Formula & Symmetry & Case & Functional & Remark & Result \\
\hline
tetragonal Ag3AuCa & I4mm & - & SOGGA & - & volume 21 Å³ per atom \\
tetragonal In5RhHf & P4/mmm & at a pressure of 2 GPa & r2SCAN-L & - & volume 21 Å³ per atom \\
Nb2Ir2GaBi & I-42d & - & vdW-DF2 & - & volume 22 Å³ per atom \\
monoclinic C9H3Cl2NO2S & C2/c & - & r2SCAN+D4 & - & hole mass (harmonic mean over directions) 8.129 m_e \\
trigonal AlIn5P4Sb2 & P3m1 & - & MS1 & - & volume 28 Å³ per atom \\
V6WSi & Pm-3 & - & r2SCAN+rVV10 & - & density of states within about 0.2 eV of the Fermi level 0.738 states/eV per atom \\
monoclinic SnCd2Cu4SiS2Se6 & Cm & uniaxial [001] strain of +3% & HSE06 & - & longest distance from Sn to its first shell of neighbours 2.541 Å; mean transverse strain -1.092 % \\
tetragonal CoCeSi & P4/nmm & uniaxial [001] strain of +1.5% & LDA & - & density of states within about 0.2 eV of the Fermi level 2.392 states/eV per atom; spin polarisation near the Fermi level 56.70 %; largest spin moment on one atom 0.511 μB \\
Rb3NiH6 & Fm-3m & - & HSE06 & - & density of states within about 0.2 eV of the Fermi level 0.195 states/eV per atom \\
hexagonal CuLaGe & P-6m2 & - & PBEsol+SOC & without LO-TO splitting & top optical phonon 223 cm⁻¹ \\
orthorhombic ordered Cd0.5Mg0.5Se & Cmc2_1 & - & r2SCAN & - & mean electron mass 0.15 electron masses \\
cubic CoCa3O & Pm-3m & ↑↑↓ spin order & PBEsol & - & net moment 0.1 μB per atom \\
orthorhombic Co3SrB & Imma & - & PBEsol & - & density of states within about 0.2 eV of the Fermi level 0.884 states/eV per atom; spin polarisation near the Fermi level -58.11 %; shear modulus (Hill average) 49.60 GPa; Young's modulus (Hill average) 129.6 GPa; largest spin moment on one atom 1.247 μB; Poisson's ratio (Hill average) 0.307 \\
rhombohedral AlFe6Si & R-3m & - & LDA & - & largest spin moment on one atom 2.456 μB \\
triclinic In4Ag4S6TeSe & P1 & in the Ag4Tl4S6TeSe lattice & r2SCAN & - & mean distance to the nearest neighbour 2.559 Å; mean distance from the In site to its 4 nearest neighbours 2.567 Å \\
Nb3Pd & Pm-3n & - & SevenNet-0 (machine-learned potential) & - & volume 18 Å³ per atom \\
orthorhombic PaRbF6 & Cmme & - & PBE0 & - & calculated smallest direct gap 7.304 eV \\
orthorhombic NiPdCo2Fe4 & Amm2 & - & PBEsol & - & density of states within about 0.2 eV of the Fermi level 0.977 states/eV per atom; spin polarisation near the Fermi level -65.37 %; largest spin moment on one atom 2.733 μB \\
orthorhombic GaScRbF7 & Amm2 & uniaxial [001] strain of +2.4% & DD-r2SCANH & - & calculated smallest direct gap 10.16 eV \\
Zr3Se5Te & R3 & -4.5% biaxial strain in the (0001) plane & rev-vdW-DF2 & - & volume 24 Å³ per atom \\
trigonal W3VS3Se5 & P3m1 & - & r2SCAN+D3(BJ) & - & net moment 0.1 μB per atom \\
inverse spinel magnesium orthotitanate & Imma & +3% biaxial strain parallel to (010) & PBEsol & - & energy relative to the unstrained cell 17.10 meV/atom; mean in-plane stress, positive in tension 8.485 GPa \\
orthorhombic C2N2Te2 & P2_12_12_1 & - & MN12-SX & - & calculated band gap 2.9 eV \\
rhombohedral Ge3Sc2Se3Te3 & R3m & +1.2% biaxial strain parallel to (0001) & r2SCAN+rVV10 & - & volume 27 Å³ per atom \\